PBE0-D3(BJ)//ωB97X-D3(BJ) gives the gas-phase ion-pair formation e⁻ + PhCN → Ph⁺ + CN⁻ + e⁻ (parent molecule: benzonitrile) (remark: not checked against measurements) a thermochemical threshold energy at 0 K of 10.25 eV.

ωB97M-V//PBE0-D3(BJ) predicts that the gas-phase reaction GaMe2(OSiH3) → GaMe2 + OSiH3 (remark: not checked against measurements) has a bond dissociation enthalpy at 298 K of 473.5 kJ/mol, a Gibbs energy of reaction at 298 K and 1 bar of 427 kJ/mol, a Gibbs energy of reaction at 500 K and 1 bar of 392 kJ/mol and a Gibbs energy of reaction at 700 K and 1 bar of 358 kJ/mol.

PBEsol + transition-state theory with r2SCAN vibrations predicts that Ni2Al3 (space group P-3m1) (0.2 at.% excess Ni) (remark: the same calculation in r2SCAN missed its lab check on diffusion in compounds; leaves out a mechanism that could be faster; a lower path may exist) has a Arrhenius activation energy at 300 °C of the net-transport (not tracer) diffusivity of Al (in the basal plane) of 3.18 eV, a log10 of the net-transport (not tracer) diffusivity of Al in cm²/s at 100 °C (in the basal plane) of -45.3, a log10 of the net-transport (not tracer) diffusivity of Al in cm²/s at 300 °C (in the basal plane) of -30.4 and a log10 of the net-transport (not tracer) diffusivity of Al in cm²/s at 400 °C (in the basal plane) of -26.2.

HSE06//r2SCAN+rVV10 predicts that β-Si3N4(0001) with 6.0 NH2 and 6.0 NH per nm², after adsorbing 5.3 HCl per nm² (1.50 nm² cell) has a highest occupied level of the slab's upper half (relative to vacuum) of -6.36 eV and a lowest unoccupied level of the slab's upper half (relative to vacuum) of -0.88 eV.

r2SCAN on r2SCAN+rVV10 geometries gives intact adsorbed MoF6 on bare C54-phase TiSi2(001) (surface concentration Γ = 0.64 nm⁻²) (remark: the thin slab distorts; the surface is metastable, as it has a lower form; partly dissociated, with a bond stretched by over 18%; at best metastable, as a reacted form is lower; a bond of the surface opens) a work function with the adsorbate of 4.85 eV.

PBEsol predicts that chemical (antisite) disorder in WAl5 (space group P6_322) (chemical long-range order -0.01 on a scale from 0 for random to 1 for ordered) (remark: a cell changed shape, which a film might not allow) has a density of states at the Fermi level of 0.44 states/(eV atom) and an energy above the perfect crystal of 0.151 eV/atom.

r2SCAN+rVV10 gives the reaction S (adatom) + Si (top layer) → S (top layer) + Si (adatom) (an adatom's exchange into the top layer) on clean Si(001)-(2×1) surface, ε_xx = ε_yy = −1.5% (2.29 nm² surface cell) (remark: not checked against measurements; a bare dimer is flat rather than buckled in some state) an activation barrier of 1.59 eV, a reverse barrier of 0.68 eV and an overall barrier (largest rise from any state to a later one) of 1.59 eV.

optB88-vdW//rev-vdW-DF2 predicts that the reaction CH3NHCH* → CH3NHC* + H* on Rh(111) (remark: the same calculation in rev-vdW-DF2 missed its lab check) has an activation barrier from the adsorbed reactant of 0.59 eV.

r2SCAN+rVV10 predicts that the reaction Si-O + H2O → Si-OH + H-O of one molecule with one Si-O bond in densified a-SiO2 (product of attack on a representative 1.62 Å Si–O bond, attacked Si initially coordinated by 4 O, leaving O by 2 Si at 137° to that bond) (remark: the glass is a bond-switching model; other bonds change too; the attacked bond doesn't fully break) has a Bader charge of the attacked Si of 3.27 e, a Bader charge of the leaving O of -1.48 e, a Bader charge of the molecule's O of -1.48 e and a Bader charge of the transferred H of 0.66 e.

B2GP-PLYP-D3(BJ)//ωB97X-D3(BJ) predicts that the gas-phase dissociative ionization e⁻ + GeEtCl → GeCl⁺ + C2H5 + 2 e⁻ (remark: not checked against measurements) has a thermochemical threshold energy at 0 K of 9.87 eV.

r2SCAN+rVV10 predicts that the reaction O-H* + MoO2Cl2 → O-MoOCl2(OH)* on TiN(111), with a full layer of O in the places of the next N, and H on one O in three (0.93 nm² cell) has a Bader charge of the reacting H atom at the transition state of 0.66 e and a Bader charge of the reacting Mo atom at the transition state of 2.35 e.

r2SCAN+rVV10 gives antipolar orthorhombic (Pbca) ZrO2 with Si on 12.5% of the cation sites, with the dopants clustered on neighbouring sites (stress-free, Zr28Si4O64 cell) a mean Bader charge of Si of 3.30 e, a mean Bader charge of Zr of 2.69 e and a mean Bader charge of O of -1.38 e.

ωB97M-V//ωB97X-D3(BJ) gives the reaction MoF5Cl(g) + e⁻ → MoF4Cl⁻(g) + F(g) (remark: not checked against measurements) a thermochemical threshold energy at 0 K of -0.50 eV.

rev-vdW-DF2 predicts that SiI2* dissociation to SiI* + I* over the Ru/Si-terminated CsCl-type RuSi(110) slab (remark: not checked against measurements) has a reaction energy (each species adsorbed separately) of -0.39 eV.

rev-vdW-DF2 gives one ruthenium atom incorporated on the scandium sublattice of Al3Sc at 4.9 Å below the Al/Sc-terminated (111) face a height of Ru above the clean surface's top atoms of -4.74 Å, a displacement of Ru from the lattice site of 0.46 Å, a distance from Ru to the nearest Al of 2.55 Å, a Bader charge of Ru of -2.34 e and a largest displacement of a host atom of 0.16 Å.

CCSD(T)//PBE0-D3(BJ) gives the gas-phase reaction Rh(acac)(cod) → Rh(acac) + cod (acac: acetylacetonato, cod: 1,5-cyclooctadiene) (remark: not checked against measurements; a ground state's spin is unsure) a bond dissociation enthalpy at 298 K of 398.3 kJ/mol.